First-principles data

[harmonic transition-state theory on RPBE//rev-vdW-DF2] the reaction CCO* → C2* + O* on Co(0001): log10 of the forward rate constant in s⁻¹ (200 °C) = -13.2, log10 of the forward rate constant in s⁻¹ (300 °C) = -8.8, log10 of the forward rate constant in s⁻¹ (400 °C) = -5.7, log10 of the backward rate constant in s⁻¹ (300 °C, per site at unit coverages) = -2.8
[rev-vdW-DF2] I/Al3Ti(110) adlayer system with atomic I on the Al termination, 1.4 nm² surface supercell (remark: not checked against measurements): mean formation energy per adsorbate (0.7 per nm², against I2(g)) = -1.59 eV, mean formation energy per adsorbate (2.1 per nm², against I2(g)) = -1.61 eV, mean formation energy per adsorbate (2.9 per nm², against I2(g)) = -1.61 eV, mean formation energy per adsorbate (3.6 per nm², against I2(g)) = -1.62 eV, mean formation energy per adsorbate (4.3 per nm², against I2(g)) = -1.62 eV, mean formation energy per adsorbate (5.0 per nm², against I2(g)) = -1.56 eV
[LAK on r²SCAN geometries] a-InGaZnO (In:Ga:Zn = 3:1:2), O atom (bonded to 4 In at 2.10 to 2.40 Å), undefected host, quenched structure no. 7 (remark: such values missed their lab check; a learned potential made the glass): quadrupole coupling C_Q of ¹⁷O = -1.65 MHz
[ωB97X-D3(BJ)] gaseous AlH2(vinyl)⁺, doublet, cation of: dihydrido(vinyl)aluminium: Hirshfeld charge on the Al atom = 0.72 e, Hirshfeld charge on each lone H on the central Al = -0.10 e, Hirshfeld charge on the vinyl ligand = 0.47 e, Hirshfeld spin population on the Al atom = 0.10, Hirshfeld spin population on each lone H on the central Al = 0.03, Hirshfeld spin population on the vinyl ligand = 0.88
[PBEsol on rescaled r²SCAN geometries] WSi2 in I4/mmm, no. 139, freestanding (110) thin film (t = 1.82 nm), 8-layer slab (remark: this method missed its lab check on elements' work functions): work function = 4.36 eV
[RPBE-D3//r²SCAN+rVV10] AlMe2Cl adsorbed on bare zinc-blende ZnS(110), molecularly adsorbed at 0.82 per nm² (remark: the same calculation in r2SCAN+rVV10 missed its lab check): adsorption energy (against half a free [AlMe2Cl]2 molecule) = -0.83 eV
[ωB97M-V//ωB97X-D3(BJ)] gas-phase ion-pair formation e⁻ + MoO(acac) → Mo(acac)⁺ + O⁻ + e⁻, acac: acetylacetonato (remark: not checked against measurements; a ground state's spin is unsure): thermochemical threshold energy at 0 K = 10.97 eV
[HSE06 on r²SCAN geometries] a-InGaZnO4 model prepared by cooling at 3 K/ps, Ga atom (bonded to 4 O; 3.80 Å from the defect) at interstitial H (charge +1; as a hydroxyl; nearest metals Ga at 2.3 Å, Ga at 2.6 Å, In at 2.8 Å, In at 3.1 Å and In at 3.1 Å) (remark: such values missed their lab check; a learned potential made the glass): quadrupole coupling C_Q of ⁷¹Ga = 20.2 MHz
[RPBE on r²SCAN+rVV10 geometries] one tantalum atom on an unsupported 1T-phase TiS2 monolayer with one sulfur vacancy on the upper side (remark: not checked against measurements; the atom pulls one of the sheet's from its place; assumes that the spin changes freely): barrier to pass through the sheet from its deepest site = 1.74 eV
[PBEsol on HSE06 geometries] diamond cubic Si, pair made of a substitutional Zn dopant and a substitutional Ge dopant, charge -1, spin 1/2, about Cs symmetry, nucleus: Si with 4 Si at 2.36 Å, 5.91 Å from the atom with the most spin, mean of 2 alike (remark: sensitive to the k-mesh; the isotropic part lacks core polarization): isotropic ²⁹Si hyperfine coupling a = -6.91 MHz, axial ²⁹Si hyperfine coupling b (A∥ = a + 2b) = -1.76 MHz
[r²SCAN+rVV10] clean Si0.5Ge0.5(100)-p(2×2) with buckled dimers, C atom (bonded to 2 C and O) of intact adsorbed hexafluoroacetylacetone (enol), θ = 0.82 nm⁻² (remark: one random arrangement of the alloy): shortest bond length C-C = 1.34 Å, longest bond length C-C = 1.51 Å, bond length C-O = 1.35 Å, height above the adsorbate-free surface's top heavy atom = 2.1 Å
[r²SCAN+rVV10//rev-vdW-DF2] the reaction MoCp2* + H* → Mo(Cp)* + CpH* on Mo/Si-terminated tetragonal MoSi2(110) (remark: the same calculation in rev-vdW-DF2 missed its lab check; the saddle is only one stage's, and another may be higher; DFT didn't follow the whole path): activation barrier from the separately adsorbed reactants = 1.35 eV
[r²SCAN with spin–orbit coupling + Boltzmann transport with a constant mean free path] δ-ZrH2 in Fm-3m, no. 225, after r2SCAN structural relaxation (remark: the same calculation in r2SCAN missed its lab check; the lattice has imaginary phonons at 295 K in one or more functionals): apparent carrier density from the size of the mean Hall coefficient at 295 K = 4.63 ×10²² cm⁻³, Hall mobility at 295 K per nm of mean free path = 0.939 cm²/(V s)
[r²SCAN] amorphous Ga2O3, Ga atom (neighbours O at 1.83, 1.86, 1.87 and 1.87 Å; nearest metal Ga at 2.78 Å; 4.01 Å from the defect) at an O vacancy (charge +1; the missing O was bonded to 3 Ga; nearest metals Ga at 1.7 Å, Ga at 2.0 Å, Ga at 2.3 Å, Ga at 3.1 Å and Ga at 3.6 Å) (remark: not checked against measurements; a learned potential made the glass; this method's Ga and In couplings were 30 to 70% too small in two measured radicals; the isotropic part lacks core polarization; this form is never the stable one in HSE06): isotropic ⁶⁹Ga hyperfine coupling = 101 MHz, principal ⁶⁹Ga hyperfine value (smallest in size) = 98.0 MHz, principal ⁶⁹Ga hyperfine value (middle in size) = 98.0 MHz, principal ⁶⁹Ga hyperfine value (largest in size) = 106 MHz
[r²SCAN on r²SCAN+rVV10 geometries] GaN(0001) with 0.75 Cl per top-layer Ga atom, surface N atom (bonded to 4 Ga; 2.8 Å below the surface's top heavy atom; one of 12 alike) (remark: the slab has an unscreened polarization field): Bader charge of N (ground state) = -1.59 e, Bader charge of N (with the core hole, counting its charge) = -1.34 e, range of the initial-state N 1s shifts over the like atoms (highest less lowest) = 0.25 eV
[HSE] hydrogen interstitial near the interface between monoclinic HfO2(001) and amorphous SiO2, 0.9 Å from interface 1 in a-SiO2, bonded to 1 O for q = +1 and to 1 Si for q = -1 (remark: one site in one model; shallow levels aren't counted): stable charge with the Fermi level at the VBM of monoclinic HfO2 = 1 e, stable charge with the Fermi level at the CBM of monoclinic HfO2 = -1 e
[ωB97X-D3(BJ)] gas-phase ligand-exchange intermediate (reactants ScBr3 + BH3, products ScHBr2 + BH2Br), singlet, both breaking and forming bonds present: B-Br distance (bond that the reaction forms) = 2.14 Å, B-Br Mayer bond order (bond that the reaction forms) = 0.76
[r²SCAN+rVV10] single Ir atom on freestanding 1H-MoSe2 monolayer with two adjacent Se column vacancies (four Se atoms missing), activated state for permeation through the membrane: deformation energy of the sheet = 0.67 eV
[r²SCAN+rVV10//rev-vdW-DF2] reaction SiH3OC(CH3)(CHC(CH3)(O))* → acac* + SiH3* on Sc/Si-terminated ScSi(010) (axes c < a < b), acac: acetylacetonate (remark: not checked against measurements; the program warned about an electronic state; a lower, chelated state may have been missed): reaction energy (each species adsorbed separately) = -0.48 eV
[rev-vdW-DF2] reaction RuCp(CO)* → Ru(Cp)* + CO* on Ru(10-11) (remark: this method puts whole depositions too far uphill): reaction energy (each species adsorbed separately) = -0.02 eV
[r²SCAN on r²SCAN+rVV10 geometries] uncovered (111) face of copper, C atom (in C5O5W; bonded to O and W, and to Cu of the surface; one of 2 alike) of reacted W(CO)6 (split into C5O5W (on Cu) and CO (on Cu)), θ = 1.14 nm⁻² (remark: other products may be lower): Bader charge of C (ground state) = 0.77 e, Bader charge of C (with the core hole, counting its charge) = 0.12 e, adsorbate's gain of Bader electrons with the core hole (which overstates the charge transfer) = 0.89
[r²SCAN] asymmetric 48.2° grain boundary (5 -7 1)/(-1 -1 1) (Σ15) in CsCl-type RuAl: radius of the largest interstitial hole, to the nearest nucleus = 2.12 Å
[LC-ωPBE-D3(BJ)/SMD//B3LYP-D4] aqueous cleavage of the Sn-O bond of Sn(OH)3-OZn(OH)(H2O)2 (a cluster model of an oxide of In, Ga, Zn or Sn, such as IGZO or ITO) by acid hydrolysis with H3O⁺, hydrolysis in 1 M etchant with 3 extra explicit solvent waters (remark: this method missed its lab check; the metal has fewer neighbors than in many solids, so may react far more easily than its film; the metal may hold too few waters; ωB97M-V's barriers on metals are below measured ones; forms with a further bridge, which can be much lower, were left out): Gibbs energy barrier at 25 °C (largest rise from the reactants or any minimum reached first) = 73.1 kJ/mol, log10 of the Eyring rate per bond in s⁻¹ (25 °C, 1 mol/L of etchant) = 0.0
[r²SCAN+rVV10] Ce-doped m-Hf0.5Zr0.5O2 (P21/c), 6.25 cat% Ce, in-plane lattice fixed to the polar phase's (111) plane at +3% biaxial strain, most stable orientation of this phase, one Hf15Zr15Ce2O64 special quasirandom structure (remark: not checked against measurements): mean static permittivity (at fixed strain) = 21.1, static permittivity normal to the film (at fixed strain, with its long axis at about 55° to the film's normal, its twofold axis at about 55° to the film's normal and the normal within its obtuse angle) = 21.3, mean optical permittivity = 4.99, lowest principal static permittivity (at fixed strain) = 17.6, middle principal static permittivity (at fixed strain) = 21.9, highest principal static permittivity (at fixed strain) = 23.6